Computed values

two-atom system of uncharged I and Au in free space, lowest state found, head-on (180° c.m. scattering), c.m. energies
functional: scalar-relativistic LDA
remark: not checked against measurements
distance of closest approach (at 1000 eV): 0.772 Å
distance of closest approach (at 3000 eV): 0.569 Å

two-atom system of uncharged S and Cu in free space, lowest state found, head-on (180° c.m. scattering), c.m. energies
functional: scalar-relativistic LDA
remark: not checked against measurements
distance of closest approach (at 1 eV): 1.501 Å
distance of closest approach (at 3 eV): 1.443 Å
distance of closest approach (at 10 eV): 1.311 Å
distance of closest approach (at 30 eV): 1.122 Å
distance of closest approach (at 100 eV): 0.881 Å
distance of closest approach (at 300 eV): 0.685 Å

two-atom system of uncharged Kr and Pd in free space, lowest state found, head-on (180° c.m. scattering), c.m. energies
functional: scalar-relativistic PBE0
remark: not checked against measurements
distance of closest approach (at 1 eV): 2.049 Å
distance of closest approach (at 3 eV): 1.875 Å
distance of closest approach (at 10 eV): 1.643 Å
distance of closest approach (at 30 eV): 1.404 Å
distance of closest approach (at 100 eV): 1.134 Å
distance of closest approach (at 300 eV): 0.904 Å

two-atom system of uncharged S and Ta in free space, lowest state found, head-on (180° c.m. scattering), c.m. energies
functional: scalar-relativistic r2SCAN
remark: not checked against measurements; lacks spin-orbit coupling, which matters here
distance of closest approach (at 1 eV): 1.637 Å
distance of closest approach (at 3 eV): 1.592 Å
distance of closest approach (at 10 eV): 1.480 Å
distance of closest approach (at 30 eV): 1.304 Å
distance of closest approach (at 100 eV): 1.046 Å
distance of closest approach (at 300 eV): 0.812 Å

two-atom system of uncharged Mg and Cr in free space, lowest state found, head-on (180° c.m. scattering), c.m. energies
functional: scalar-relativistic Hartree-Fock
remark: not checked against measurements
distance of closest approach (at 1000 eV): 0.4228 Å
distance of closest approach (at 3000 eV): 0.2728 Å

two-atom system of uncharged Mg and Ni in free space, lowest state found, head-on (180° c.m. scattering), c.m. energies
functional: scalar-relativistic CCSD(T)
remark: not checked against measurements; less sure, as one determinant describes the pair poorly
distance of closest approach (at 30 eV): 1.113 Å

an isolated pair of neutral Cr and La atoms, lowest electronic state found, head-on collision, by centre-of-mass energy
functional: scalar-relativistic Hartree-Fock
remark: not checked against measurements
distance of closest approach (at 3000 eV): 0.4428 Å

an isolated pair of neutral C and Y atoms, lowest electronic state found, head-on collision, by centre-of-mass energy
functional: scalar-relativistic CCSD(T)
remark: not checked against measurements
distance of closest approach (at 1 eV): 1.454 Å
distance of closest approach (at 3 eV): 1.381 Å
distance of closest approach (at 10 eV): 1.231 Å
distance of closest approach (at 30 eV): 1.047 Å
distance of closest approach (at 100 eV): 0.819 Å
distance of closest approach (at 300 eV): 0.603 Å

an isolated pair of neutral Cd and Ba atoms, lowest electronic state found, head-on collision, by centre-of-mass energy
functional: scalar-relativistic CCSD(T)
remark: not checked against measurements
distance of closest approach (at 1 eV): 2.890 Å
distance of closest approach (at 3 eV): 2.418 Å
distance of closest approach (at 10 eV): 1.946 Å
distance of closest approach (at 30 eV): 1.593 Å
distance of closest approach (at 100 eV): 1.260 Å
distance of closest approach (at 300 eV): 1.000 Å

an isolated pair of neutral H and Sb atoms, lowest electronic state found, head-on collision, by centre-of-mass energy
functional: scalar-relativistic r2SCAN
remark: not checked against measurements
distance of closest approach (at 1000 eV): 0.204 Å
distance of closest approach (at 3000 eV): 0.109 Å

two-atom system of uncharged Al and Ni in free space, lowest state found, head-on (180° c.m. scattering), c.m. energies
functional: scalar-relativistic Hartree-Fock
remark: not checked against measurements
distance of closest approach (at 3 eV): 1.829 Å
distance of closest approach (at 10 eV): 1.442 Å
distance of closest approach (at 30 eV): 1.147 Å
distance of closest approach (at 100 eV): 0.881 Å
distance of closest approach (at 300 eV): 0.665 Å
distance of closest approach (at 1000 eV): 0.4476 Å

two-atom system of uncharged Be and V in free space, lowest state found, head-on (180° c.m. scattering), c.m. energies
functional: scalar-relativistic CCSD(T)
remark: not checked against measurements
distance of closest approach (at 3000 eV): 0.1658 Å

two-atom system of uncharged K and Ni in free space, lowest state found, head-on (180° c.m. scattering), c.m. energies
functional: scalar-relativistic LDA
remark: not checked against measurements
distance of closest approach (at 1000 eV): 0.501 Å
distance of closest approach (at 3000 eV): 0.3343 Å

an isolated pair of neutral Cl and Ar atoms, lowest electronic state found, head-on collision, by centre-of-mass energy
functional: scalar-relativistic LDA
remark: not checked against measurements
distance of closest approach (at 1000 eV): 0.4461 Å
distance of closest approach (at 3000 eV): 0.2858 Å

neutral V atom interacting with a second neutral V atom in vacuum, lowest state found, head-on (180° c.m. scattering), c.m. energies
functional: scalar-relativistic ωB97M-V
remark: not checked against measurements
distance of closest approach (at 1 eV): 1.490 Å
distance of closest approach (at 3 eV): 1.395 Å
distance of closest approach (at 10 eV): 1.258 Å
distance of closest approach (at 30 eV): 1.092 Å
distance of closest approach (at 100 eV): 0.879 Å
distance of closest approach (at 300 eV): 0.689 Å

two-atom system of uncharged Ni and Nb in free space, lowest state found, head-on (180° c.m. scattering), c.m. energies
functional: scalar-relativistic Hartree-Fock
remark: not checked against measurements
distance of closest approach (at 3 eV): 1.993 Å
distance of closest approach (at 10 eV): 1.614 Å
distance of closest approach (at 30 eV): 1.286 Å
distance of closest approach (at 100 eV): 1.019 Å
distance of closest approach (at 300 eV): 0.803 Å
distance of closest approach (at 1000 eV): 0.602 Å

two-atom system of uncharged Li and Br in free space, lowest state found, head-on (180° c.m. scattering), c.m. energies
functional: scalar-relativistic r2SCAN
remark: not checked against measurements
distance of closest approach (at 1000 eV): 0.2849 Å
distance of closest approach (at 3000 eV): 0.1678 Å

an isolated pair of neutral Rb and Sn atoms, lowest electronic state found, head-on collision, by centre-of-mass energy
functional: scalar-relativistic CCSD(T)
remark: not checked against measurements
distance of closest approach (at 1 eV): 2.447 Å
distance of closest approach (at 3 eV): 2.225 Å
distance of closest approach (at 10 eV): 1.870 Å
distance of closest approach (at 30 eV): 1.548 Å
distance of closest approach (at 100 eV): 1.210 Å
distance of closest approach (at 300 eV): 0.937 Å

two-atom system of uncharged O and Te in free space, lowest state found, head-on (180° c.m. scattering), c.m. energies
functional: scalar-relativistic MP2
remark: not checked against measurements
distance of closest approach (at 1 eV): 1.440 Å
distance of closest approach (at 3 eV): 1.397 Å
distance of closest approach (at 10 eV): 1.295 Å
distance of closest approach (at 30 eV): 1.145 Å
distance of closest approach (at 100 eV): 0.925 Å
distance of closest approach (at 300 eV): 0.689 Å

an isolated pair of neutral Pd and Xe atoms, lowest electronic state found, head-on collision, by centre-of-mass energy
functional: scalar-relativistic PBE0
remark: not checked against measurements
distance of closest approach (at 1 eV): 2.103 Å
distance of closest approach (at 3 eV): 1.956 Å
distance of closest approach (at 10 eV): 1.736 Å
distance of closest approach (at 30 eV): 1.499 Å
distance of closest approach (at 100 eV): 1.227 Å
distance of closest approach (at 300 eV): 0.986 Å

two-atom system of uncharged N and Tl in free space, lowest state found, head-on (180° c.m. scattering), c.m. energies
functional: scalar-relativistic r2SCAN
remark: not checked against measurements
distance of closest approach (at 300 eV): 0.693 Å
distance of closest approach (at 1000 eV): 0.4831 Å
distance of closest approach (at 3000 eV): 0.3228 Å

two-atom system of uncharged Li and Mo in free space, lowest state found, head-on (180° c.m. scattering), c.m. energies
functional: scalar-relativistic Hartree-Fock
remark: not checked against measurements
distance of closest approach (at 1 eV): 2.119 Å
distance of closest approach (at 3 eV): 1.753 Å
distance of closest approach (at 10 eV): 1.337 Å
distance of closest approach (at 30 eV): 1.006 Å
distance of closest approach (at 100 eV): 0.720 Å
distance of closest approach (at 300 eV): 0.503 Å

two-atom system of uncharged Sc and Zr in free space, lowest state found, head-on (180° c.m. scattering), c.m. energies
functional: scalar-relativistic Hartree-Fock
remark: not checked against measurements
distance of closest approach (at 3 eV): 2.023 Å
distance of closest approach (at 10 eV): 1.645 Å
distance of closest approach (at 30 eV): 1.361 Å
distance of closest approach (at 100 eV): 1.063 Å
distance of closest approach (at 300 eV): 0.815 Å
distance of closest approach (at 1000 eV): 0.570 Å

two-atom system of uncharged Cr and Hf in free space, lowest state found, head-on (180° c.m. scattering), c.m. energies
functional: scalar-relativistic r2SCAN
remark: not checked against measurements
distance of closest approach (at 300 eV): 0.831 Å
distance of closest approach (at 1000 eV): 0.623 Å
distance of closest approach (at 3000 eV): 0.4497 Å

two-atom system of uncharged He and Ne in free space, lowest state found, head-on (180° c.m. scattering), c.m. energies
functional: scalar-relativistic LDA
remark: the same calculation in r2SCAN missed its lab check on noble gases' repulsion below 80 eV
distance of closest approach (at 1 eV): 1.502 Å
distance of closest approach (at 3 eV): 1.268 Å
distance of closest approach (at 10 eV): 0.991 Å
distance of closest approach (at 30 eV): 0.701 Å
distance of closest approach (at 100 eV): 0.4126 Å
distance of closest approach (at 300 eV): 0.2605 Å

two-atom system of uncharged Li and As in free space, lowest state found, head-on (180° c.m. scattering), c.m. energies
functional: scalar-relativistic r2SCAN
remark: not checked against measurements
distance of closest approach (at 1 eV): 1.676 Å
distance of closest approach (at 3 eV): 1.517 Å
distance of closest approach (at 10 eV): 1.209 Å
distance of closest approach (at 30 eV): 0.915 Å
distance of closest approach (at 100 eV): 0.659 Å
distance of closest approach (at 300 eV): 0.4577 Å

an isolated pair of neutral Zn and Y atoms, lowest electronic state found, head-on collision, by centre-of-mass energy
functional: scalar-relativistic Hartree-Fock
remark: not checked against measurements
distance of closest approach (at 1000 eV): 0.608 Å
distance of closest approach (at 3000 eV): 0.4248 Å

two-atom system of uncharged B and Ti in free space, lowest state found, head-on (180° c.m. scattering), c.m. energies
functional: scalar-relativistic CCSD(T)
remark: not checked against measurements
distance of closest approach (at 3000 eV): 0.1825 Å

two-atom system of uncharged Be and Ti in free space, lowest state found, head-on (180° c.m. scattering), c.m. energies
functional: scalar-relativistic r2SCAN
remark: not checked against measurements
distance of closest approach (at 300 eV): 0.4599 Å
distance of closest approach (at 1000 eV): 0.2834 Å
distance of closest approach (at 3000 eV): 0.1628 Å

neutral B atom interacting with a second neutral B atom in vacuum, lowest state found, head-on (180° c.m. scattering), c.m. energies
functional: scalar-relativistic r2SCAN
remark: not checked against measurements
distance of closest approach (at 1 eV): 1.135 Å
distance of closest approach (at 3 eV): 1.082 Å
distance of closest approach (at 10 eV): 0.954 Å
distance of closest approach (at 30 eV): 0.730 Å
distance of closest approach (at 100 eV): 0.466 Å
distance of closest approach (at 300 eV): 0.2986 Å

an isolated pair of neutral Si and Au atoms, lowest electronic state found, head-on collision, by centre-of-mass energy
functional: scalar-relativistic CCSD(T)
remark: not checked against measurements
distance of closest approach (at 1 eV): 1.729 Å
distance of closest approach (at 3 eV): 1.656 Å
distance of closest approach (at 10 eV): 1.503 Å
distance of closest approach (at 30 eV): 1.302 Å
distance of closest approach (at 100 eV): 1.051 Å
distance of closest approach (at 300 eV): 0.819 Å

two-atom system of uncharged Be and P in free space, lowest state found, head-on (180° c.m. scattering), c.m. energies
functional: scalar-relativistic CCSD(T)
remark: not checked against measurements
distance of closest approach (at 1000 eV): 0.2498 Å
distance of closest approach (at 3000 eV): 0.1324 Å